{"formula": "CuSc3N2S2", "sg": "P-4m2", "xc": "LAK", "formation energy [eV per atom]": -1.56}
{"formula": "Li2O", "sg": "Fm-3m", "case": "+4.5% uniaxial strain along [001], other dimensions held", "xc": "PBEsol+D3(BJ)", "lowest optical phonon at the zone centre (negative if imaginary) [cm⁻¹]": 443.9}
{"formula": "VMoSSe3", "sg": "P3m1, No. 156", "xc": "r²SCAN+D3(BJ)+SOC", "largest spin moment on one atom [μB]": 1.084, "largest orbital moment on one atom, in size [μB]": 0.007}
{"formula": "Cs2PbZn2S4", "sg": "C2/m", "xc": "MACE-MPA-0+D3(BJ) (machine-learned potential)", "shear modulus (Hill average) [GPa]": 15.93, "Young's modulus (Hill average) [GPa]": 40.12, "Poisson's ratio (Hill average)": 0.259, "longitudinal speed of sound in a polycrystal [km/s]": 3.159, "transverse speed of sound in a polycrystal [km/s]": 1.801, "elastic Debye temperature [K]": 197.4}
{"formula": "CsLiOsO4", "sg": "I-4", "xc": "r2SCAN", "lowest optical phonon at the zone centre (negative if imaginary) [cm⁻¹]": 66.27}
{"formula": "Hf3ZrS8", "sg": "Pm, No. 6", "xc": "HSE06+D3(BJ)", "volume [Å³ per atom]": 21.5}
{"formula": "CdZr2N", "sg": "R-3m", "case": "on the lattice of MgZr2N", "xc": "PBEsol", "calculated band gap [eV]": 0.00}
{"formula": "ZrTi2InC", "sg": "P4/mmm, No. 123", "xc": "PBEsol", "elastic constant C33 [GPa]": 310.0, "elastic constant C44 [GPa]": 66.25, "Drude plasma energy (mean over directions) [eV]": 2.795, "Drude plasma energy (in the basal plane) [eV]": 2.610, "Drude plasma energy (along c) [eV]": 3.132, "resistivity times mean free path, ρλ (mean over directions) [10⁻¹⁶ Ω m²]": 16.22}
{"formula": "Rb2AuAgSe2", "sg": "C2/m", "xc": "optB88-vdW", "hole mass (harmonic mean over directions) [m_e]": 1.054}
{"formula": "Al3AsTe2", "sg": "C2/m", "xc": "PBEsol", "volume [Å³ per atom]": 22.0}
{"formula": "Ta2Mo3C2N3", "sg": "P3m1", "xc": "r²SCAN+SOC", "density of states within about 0.2 eV of the Fermi level [states/eV per atom]": 0.201}
{"formula": "Ga4PAsSb2", "sg": "Amm2, No. 38", "xc": "PBEsol", "lowest optical phonon at the zone centre (negative if imaginary) [cm⁻¹]": 44.45, "mean lattice thermal conductivity at 300 K [W/(m K)]": 18.21, "mean lattice thermal conductivity at 300 K with a single isotope of each element [W/(m K)]": 18.54}
{"formula": "In2Al3P4As", "sg": "Imm2, No. 44", "xc": "r²SCAN+D3(BJ)", "mean electronic relative permittivity": 8.377, "long-wavelength refractive index (mean over directions)": 2.894}
{"formula": "V3CoIr2", "sg": "C2/m, No. 12", "xc": "r2SCAN", "density of states within about 0.4 eV of the Fermi level [states/eV per atom]": 1.073, "highest zone-centre vibration of the computed cell [cm⁻¹]": 262.8}
{"formula": "ZnSnAs2", "sg": "R3m", "xc": "r²SCAN+D3(BJ)", "calculated band gap [eV]": 0.00, "expt.": "ZnSnAs2 (I-42d): band gap = 0.73 eV"}
{"formula": "Ga2B2As3Sb", "sg": "R3m", "xc": "PBEsol", "bulk modulus [GPa]": 87}